formula & space group & system & method & remark & result \\
\hline
Nb4AlGeC2 & P-6m2 & - & rSCAN & - & density of electronic states g(E) within roughly 0.2 eV on either side of the Fermi level 0.351 states/eV per atom \\
Sb2CrO2S3 & I4/mmm & - & r²SCAN & without LO-TO splitting & highest-frequency Γ mode without LO–TO splitting 502 cm⁻¹ \\
RhPt$_3$ & P4/mmm & - & LDA & - & density of electronic states g(E) within roughly 0.2 eV on either side of the Fermi level 1.847 states/eV per atom \\
ordered Ta$_{0.5}$Nb$_{0.5}$Mn & P4/mmm & - & r²SCAN & - & heat of formation -0.07 eV per atom \\
SnGe$_4$Se$_4$Te & R3m & (0001)-plane biaxial strain: -1.5% & r²SCAN & - & cell parameter a 3.968 Å; cell length c 56.12 Å; volumetric mass density 5.551 g/cm³; nearest-neighbor distance averaged over all atoms 2.685 Å; shortest Se nearest-neighbour distance 2.635 Å; longest Se–X distance (X = first-shell neighbor) 3.219 Å \\
Ca$_2$Ga$_3$Ge & Cm & - & HSE06 & - & heat of formation -0.48 eV per atom \\
ZnInAlSeTe$_3$ & P1 & - & PBEsol & doubtful & static k value 12.3 \\
LaY$_2$O$_4$I & P4/mmm & - & HSE06 & doubtful & directionally averaged hole effective mass (harmonic mean) 1.420 m₀ \\
hexagonal close-packed Rh & - & - & LDA & without LO-TO splitting & highest-frequency Γ mode without LO–TO splitting 260 cm⁻¹ \\
SrZnOS & P63mc & - & PBEsol & - & n$_∞$ (orientational average) 2.216; double refraction (n$_e$ − n$_o$) -0.214 \\
Nb$_3$W$_3$AlSn & R3 & - & PBEsol & - & heat of formation -0.08 eV per atom \\
Cd$_2$Al$_2$Se$_5$ & P$\bar{3}$m1 & - & HSE06+D3 & without LO-TO splitting & highest-frequency Γ mode without LO–TO splitting 472 cm⁻¹ \\
Hf3TiCN3 & Pmm2 & - & PBEsol & - & ρ(300 K) 17.1 μΩ cm \\
TaP & Pnma & - & PET-MAD-S 1.6 (machine-learned potential) & - & volume 15.9 Å³ per atom \\
AgGa$_3$As$_2$Te$_2$ & P$\bar{4}$m2 & - & HISS & - & calculated minimum vertical band gap 1.116 eV; directionally averaged hole effective mass (harmonic mean) 0.211 m₀ \\
Sr2GeAl7 & P-4m2 & - & r²SCAN & - & heat of formation -0.26 eV per atom \\
CoSiO$_3$ & Pmma & - & PBEsol & - & maximum atom-resolved spin moment 2.694 μB \\
stannite-type Cu$_2$HgSnS$_4$ & - & (001)-plane biaxial strain: +0.75% & r²SCAN & - & strain perpendicular to the (001) plane -0.998 % \\
CaPdNiP$_2$ & I$\bar{4}$m2 & under uniaxial strain of +3.6% in the [001] direction, other dimensions fixed & r²SCAN & without LO-TO splitting & highest-frequency Γ mode without LO–TO splitting 333 cm⁻¹ \\
half-Heusler HfRhAs & F$\bar{4}$3m & - & MS2 & - & electron effective mass m* 0.21 m₀ \\
ZrS & P4/nmm & - & HSE03 & - & density of electronic states g(E) within roughly 0.2 eV on either side of the Fermi level 0.576 states/eV per atom \\
HgCd3Se4 & P-43m & on the lattice of HgZn3Se4 & HSE06 & without LO-TO splitting & highest-frequency Γ mode without LO–TO splitting 243 cm⁻¹ \\
ordered Ge$_{0.625}$Si$_{0.375}$ & R3m & +2.4% axial strain in the [11$\bar{2}$0] direction & HSEsol & without LO-TO splitting & highest-frequency Γ mode without LO–TO splitting 420 cm⁻¹ \\
B$_4$P$_3$Sb & P3m1 & - & rMS-RPBEl & - & heat of formation -0.11 eV per atom \\
Na2Ga2O2SSe & Pm & -1% biaxial strain in the (001) plane & MACE-MPA-0 (machine-learned potential) & - & volume 19.5 Å³ per atom \\
Na$_3$AuI$_2$ & I4/mmm & - & LDA & - & elastic stiffness coefficient c$_{13}$ 7.99 GPa; elastic stiffness coefficient c$_{33}$ 48.37 GPa; elastic stiffness coefficient c$_{44}$ 5.17 GPa; Hill-averaged Poisson ratio 0.307; aggregate compressional wave velocity V$_P$ 2.625 km/s; transverse elastic wave velocity in the polycrystal 1.385 km/s \\
Zn2Pb3Te5 & I-4m2 & - & LDA & - & heat of formation -0.13 eV per atom \\
ordered MgS$_{0.5}$Se$_{0.5}$ & P$\bar{4}$m2 & - & DD-PBE0 & - & calculated minimum vertical band gap 4.364 eV \\
WAu$_4$ & R$\bar{3}$m & - & EAM (force field) & without LO-TO splitting & highest-frequency Γ mode without LO–TO splitting 135 cm⁻¹ \\
InGeGaTe$_3$ & I4mm & (100)-plane biaxial strain: -1% & LDA & doubtful: the average over energy may be far from the value at the Fermi level itself, and can even change the other way & density of electronic states g(E) within roughly 0.2 eV on either side of the Fermi level 0.382 states/eV per atom \\
TaNbV$_2$O$_{10}$ & Amm2 & - & PBEsol & - & volume 15.4 Å³ per atom \\
ScNiAl$_2$ & Cmcm & - & HSE06 & - & heat of formation -0.72 eV per atom \\